Computed values

Within DD-PBE0 on HSE06 geometries, a vacancy of O in rutile TiO2 [P42/mnm] (charge +1, spin 1/2, about Cs symmetry, nucleus: Ti with 6 O at 1.99 to 2.05 Å, with the most spin) (remark: not checked against measurements; the defect's images may have set the spin's place; its structure isn't quite that of the measured centre) is found to have a CQ(⁴⁷Ti) of 26.9 MHz.

Within r2SCAN on HSE06 geometries, Ti on In's site next to a vacancy of In in bixbyite In2O3 [Ia-3] (charge -1, spin 1/2, on the In site with 6 O at a mean 2.18 Å and the In site with 6 O at a mean 2.19 Å, about C1 symmetry, nucleus: Ti with 6 O at 1.82 to 2.22 Å, part of the defect, 5.28 Å from the atom with the most spin) (remark: not checked against measurements; this charge is never the stable one) is found to have a CQ(⁴⁷Ti) of -30.4 MHz.

Within PBEsol on HSE06 geometries, a complex of a vacant O site and a Ti-for-Hf substitution (Va_{O}–Ti_{Hf}) in monoclinic HfO2 [No. 14] (charge 0, spin 1, on the O site with 3 Hf at a mean 2.08 Å, about C1 symmetry, nucleus: Ti with 6 O at 2.04 to 2.26 Å, part of the defect and with the most spin) (remark: not checked against measurements; the sign means little, as η is near 1) is found to have a CQ(⁴⁷Ti) of -33.6 MHz.

Ti on Hf's site in HfZrO4 [Pc] (polar orthorhombic phase, Hf and Zr in alternate (001) planes, charge -1, spin 1/2, about C1 symmetry, nucleus: Ti with 7 O at 2.03 to 2.42 Å, part of the defect and with the most spin) was studied in HSE (remark: not checked against measurements), where its CQ(⁴⁷Ti) equals 61.1 MHz and its asymmetry of the EFG tensor equals 0.33.

Ti on Zr's site in monoclinic ZrO2 [P21/c] (charge +1, spin 1/2, about C1 symmetry, nucleus: Ti with 7 O at 1.86 to 2.29 Å, part of the defect, 2.07 Å from the atom with the most spin) was studied in PBEsol on HSE06 geometries (remark: not checked against measurements; a lower, rearranged state exists), where its CQ(⁴⁷Ti) equals 16.3 MHz.

Within r2SCAN on HSE06 geometries, a complex of a vacant N site and a Ti-for-Si substitution (Va_{N}–Ti_{Si}) in beta-N4Si3 [No. 176] (charge -3, spin 1, on the N site with 3 Si at a mean 1.74 Å, about Cs symmetry, nucleus: Ti with 3 N at 2.02 to 2.11 Å and 2 Si at 2.48 Å, part of the defect and with the most spin) (remark: not checked against measurements; the ground state is unsure) is found to have a CQ(⁴⁷Ti) of 40.9 MHz.

Within HSE, a Cu-for-Ti substitution (Cu_{Ti}) in tetragonal O3SrTi [No. 140] (charge -1, spin 1, about C1 symmetry, nucleus: Ti with 6 O at 1.91 to 2.01 Å, 3.9 Å from the atom with the most spin, mean of 3 alike) (remark: not checked against measurements; some of the distortion may be the host's own) is found to have a CQ(⁴⁷Ti) of -5.15 MHz and an asymmetry of the EFG tensor of 0.71.

A Ti-for-Si substitution (Ti_{Si}) in N2OSi2 [No. 36] (charge -1, spin 1/2, about C1 symmetry, nucleus: Ti with 1 O at 1.84 Å and 3 N at 1.95 to 1.97 Å, part of the defect and with the most spin) was studied in r2SCAN on HSE06 geometries (remark: not checked against measurements), where its CQ(⁴⁷Ti) equals 33.4 MHz.

A Ti interstitial defect (Ti_{i}) in wurtzite GaN [No. 186] (charge +1, spin 3/2, about C3v symmetry, nucleus: Ti with 6 N at 2.18 to 2.38 Å and 6 Ga at 2.34 to 2.56 Å, part of the defect and with the most spin) was studied in PBEsol on HSE06 geometries (remark: not checked against measurements; the ground state is unsure), where its CQ(⁴⁷Ti) equals 11.7 MHz.

Within PBEsol on HSE06 geometries, a complex of a vacant Si site and a Ti-for-Si substitution (Va_{Si}–Ti_{Si}) in 4H-CSi [No. 186] (4H polytype, charge -2, spin 1, on the hexagonal site of Si and the quasi-cubic site of Si, about Cs symmetry, nucleus: Ti with 4 C at 1.85 to 2.10 Å, part of the defect, 4.4 Å from the atom with the most spin) (remark: not checked against measurements) is found to have a CQ(⁴⁷Ti) of -39.8 MHz.